Simulation summary

With LAK on r2SCAN geometries, we obtain for an O atom (bonded to 2 In and 1 Ga; 3.61 Å from the defect) at an O vacancy (charge 0; the missing O was bonded to 3 In; nearest metals In at 1.7 Å, In at 1.8 Å, In at 2.1 Å, Zn at 3.1 Å and In at 3.2 Å) in amorphous InGaZnO4 (remark: such values missed their lab check; a learned potential made the glass) a NQCC C_Q for ¹⁷O of 2.48 MHz.
Calculations on interstitial H (charge 0; as a hydroxyl; nearest metals Ga at 2.2 Å, Ga at 2.6 Å, Ga at 2.7 Å, Ga at 2.7 Å and Ga at 2.7 Å) in Ga2O3 with an amorphous structure with LAK on r2SCAN geometries (remark: not checked against measurements; a learned potential made the glass; this form is never the stable one in HSE06) yield an rms width of the whole ESR spectrum from In, Ga and H hyperfine coupling of 134.7 mT, an rms width of the whole ESR spectrum from In, Ga and H hyperfine coupling with the dominant nucleus omitted of 4.1 mT and a spin PR (fraction of the ~180-atom supercell) of 0.021.
Calculations on the reaction MoO2Br2* + Si* → MoO2Br* + SiBr* on Mo(110) precovered with 10.7 Si per nm² (1.12 nm² cell) with rev-vdW-DF2 (remark: this method missed its lab check on clean surfaces' barriers; an adsorbed state may be short-lived; the surface itself rearranges; only an estimate, as no saddle converged) yield a barrier height from the separately adsorbed reactants of 0.34 eV.
With r2SCAN+rVV10, we obtain for the tetragonal (P4mm) phase of bulk PbZr0.5Ti0.5O3 (ordered alloy, stress-free) (remark: not checked against measurements) an edge a of its 10-atom cell of 5.640 Å, an edge b of its 10-atom cell of 5.640 Å and an edge c of its 10-atom cell of 4.257 Å.
With r²SCAN, we obtain for the Ru vacancy on hcp Ru(10-12) (in a larger cell of 128 sites, ideal cut, lowest-energy termination) (remark: not checked against measurements; uses lower magnetic states in which it wasn't relaxed; may include the magnetism of the slab's underside) an E_form vs. bulk of 0.77 eV.
With LAK + Landauer transport, we obtain for molybdenum incorporated on the nickel sublattice at the Σ5 (310) symmetric tilt grain boundary about [001] in CsCl-type NiAl (3.86 solute atoms per nm²) (remark: the same calculation in r2SCAN missed its lab check on pure metals' clean boundaries; may not be converged) an additional specific resistance due to the solute of 0.25 fΩ m², a specific resistance (resistance × area) of 0.845 fΩ m², an electron reflection coefficient R (mean) of 45.7 % and a Landauer conductance per unit area of 0.5415 ×10¹⁵ S/m².
With r2SCAN+rVV10, we obtain for MoO2Cl2 adsorbed on a full inhibitor layer of (dimethylamino)trimethylsilane (bound by SiMe3(NMe2) → SiC5H14N* + ½ H2; 2.0 per nm²) on bare W(110) slab (1.48 nm² cell) a shortest adsorbate–surface O–W distance (O of the adsorbate, W of the surface) of 1.94 angstrom, a vertical distance of the precursor's Mo above the undisturbed layer's highest heavy atom of -0.9 angstrom and a net Bader charge on the adsorbed molecule of -1.14 e.
With HSE06-D3(BJ)//r2SCAN+rVV10 with a CCSD(T) cluster correction, we obtain for the etch step (*CH2)2(*O)SiF + HCl(g) → (*CH2)2SiClF + *OH (HCl breaking the Si-O back bond; CH2 in place of two of the site's O neighbours) on α-cristobalite SiO2(101) with 4.9 single silanols per nm² (1.63 nm² cell) (remark: not checked against measurements) a ΔE_ads prior to reaction (< 0 when bound) of -0.49 eV and an energy of the product state with respect to the non-interacting reactants of 0.54 eV.
With PBE0-D3(BJ), we obtain for the gas-phase reaction AlPhCl2 → AlCl2 + Ph (remark: not checked against measurements) a bond dissociation enthalpy, ΔH_298 of 376.9 kJ/mol and an entropy change of the reaction at 298 K and 1 bar of 183 J/(mol K).
With ωB97M-V//ωB97X-D3(BJ), we obtain for the initial complex of MoO2F2 with AlH3 on the gas-phase ligand-exchange pathway to MoH(O)2F + AlH2F (singlet) (remark: not checked against measurements) a H_rel (298 K, separated reactants as zero) of -123.6 kJ/mol.
With r2SCAN+rVV10, we obtain for the reaction Si-H* + MoO2Cl2 → Si-MoO2Cl* + HCl (ligand exchange on a hydrogen-ended surface) on 4H-SiC(0001), with one H on each top Si atom (0.98 nm² cell) (remark: on the hexagonally stacked one of this polytype's two terraces) a zero-point energy correction to the adsorption energy before reaction of 0.01 eV.
Calculations on a vacuum-separated HfO2 (100) slab containing 3 cation planes and constructed from the non-centrosymmetric orthorhombic structure (space group Pca2_1) (polar axis c, bare) with r2SCAN+rVV10 (remark: not checked against measurements; it may have no barrier to the lower form; only metastable) yield an effective coordination number in cation layer 1 from the surface, averaged over both faces of 4.9 and an effective coordination number in cation layer 2 from the surface, averaged over both faces of 6.8.
Calculations on perovskite SrTiO3 ((110) film at -3% biaxial strain, space group Imm2, pseudocubic axes a ≤ b, single domain at 0 K and fixed strain) with r2SCAN+rVV10 with PBEsol's Born charges and ε∞ (remark: this method missed its lab check; a very soft mode makes the permittivity uncertain normal to the film; functionals disagree on whether it's polar; the cell is polar, so this may be a frozen ferroelectric's response; omits the quantum motion that keeps real SrTiO3 non-polar) yield a lowest principal static dielectric constant of 74.2, a middle eigenvalue of ε_static of 284 and a largest eigenvalue of the static dielectric tensor of 580.
Calculations on an O atom (bonded to 2 In and 2 Zn; 2.69 Å from the defect) at interstitial H (charge +1; as a hydroxyl; nearest metals Zn at 2.5 Å, Zn at 2.5 Å, In at 2.8 Å, In at 2.9 Å and In at 3.1 Å) in amorphous In-Zn oxide (In:Zn = 1:1) with LAK on r2SCAN geometries (remark: such values missed their lab check; a learned potential made the glass) yield a NQCC C_Q for ¹⁷O of 3.37 MHz.
With HSE06 on r2SCAN geometries, we obtain for an In atom (bonded to 5 O; to 6 O without the defect; 2.54 Å from the defect) at an O vacancy (charge +2; the missing O was bonded to 4 In; nearest metals In at 2.3 Å, In at 2.5 Å, In at 2.5 Å, In at 2.6 Å and In at 3.1 Å) in In2O3 with an amorphous structure (remark: such values missed their lab check, which had only other elements; a learned potential made the glass) a C_Q (e²qQ/h) of ¹¹⁵In of 221 MHz.
Calculations on CHCHCHCHCH adsorbed on the Al/Rh-terminated RhAl(110) surface with rev-vdW-DF2 yield a minimum bond length from adsorbed-species carbon to surface aluminum of 1.99 angstrom, a minimum bond length from adsorbed-species carbon to surface rhodium of 2.17 angstrom and a longest intra-adsorbate C-C bond length of 1.46 angstrom.